Calculated properties

| crystal | space group | method | theoretical smallest valence-to-conduction band separation at the same k-point [eV] |
|---|---|---|---|
| trigonal NiAs2O6 | P-31m, #162 | HSE06 | 4.72 |